DFT results

Crystal, Space group, System, Functional, E_surf [J/m2]
V4WIr5, P4/mmm, "(110) surface, 3.9 Å film", r²SCAN, 3.18